Calculated properties

| crystal | symmetry | case | method | result |
|---|---|---|---|---|
| Co2MnNiB2 | Fmm2 | +0.75% shear strain between [001] and [100] | MACE-MPA-0 (machine-learned potential) | elastic strain energy 0.162 meV/atom; τ 0.778 GPa |
| Na2CaSnSTe3 | Cm | +3% biaxial strain in the (100) plane | r²SCAN | elastic strain energy 6.365 meV/atom; avg. in-plane stress (+ = tension) 0.911 GPa |
| beta-InSe | - | +1% uniaxial deformation along [11-20] | rVV10 | elastic strain energy 0.458 meV/atom; σ_uniaxial (tensile > 0) 0.466 GPa |
| monoclinic Sn2Mg2Se3Te | Cm, monoclinic | (100) in-plane biaxial strain of -2% | LDA | elastic strain energy 5.356 meV/atom; avg. in-plane stress (+ = tension) -1.829 GPa |
| rhombohedral Al2In3P4Sb | R3m, rhombohedral | (0001) in-plane biaxial strain of +1.5% | PET-OMAD-S (machine-learned potential) | elastic strain energy 4.305 meV/atom; avg. in-plane stress (+ = tension) 1.805 GPa |
| InAl4P5 | R3m | +0.5% biaxial strain in the (0001) plane | GFN1-xTB (tight binding) | elastic strain energy 0.488 meV/atom; avg. in-plane stress (+ = tension) 0.690 GPa |
| C54 TiGe2 | - | (100) in-plane biaxial strain of +2% | PET-OMat-S (machine-learned potential) | elastic strain energy 10.36 meV/atom; avg. in-plane stress (+ = tension) 4.947 GPa |
| orthorhombic ordered Sc0.75In0.25N | Cmmm, orthorhombic | (001) in-plane biaxial strain of +1.5% | r²SCAN | elastic strain energy 6.978 meV/atom; avg. in-plane stress (+ = tension) 6.554 GPa |
| trigonal ordered Sn0.5Ge0.5 | P3m1, trigonal | (11-20) in-plane biaxial strain of +0.75% | GFN1-xTB (tight binding) | elastic strain energy 0.981 meV/atom; avg. in-plane stress (+ = tension) 0.781 GPa |
| Pt2Mo-type MoNi2 | Immm | -1.5% biaxial strain in the (001) plane | PET-OMAD-S (machine-learned potential) | elastic strain energy 8.000 meV/atom; avg. in-plane stress (+ = tension) -7.269 GPa |
| scheelite-type MoCaO4 | - | (110) in-plane biaxial strain of +1% | GGA-PBEsol | elastic strain energy 1.035 meV/atom; avg. in-plane stress (+ = tension) 1.293 GPa |
| ZnGeO3 ilmenite | - | (11-20) in-plane biaxial strain of +1.5% | PET-OMat-S (machine-learned potential) | elastic strain energy 3.598 meV/atom; avg. in-plane stress (+ = tension) 3.093 GPa |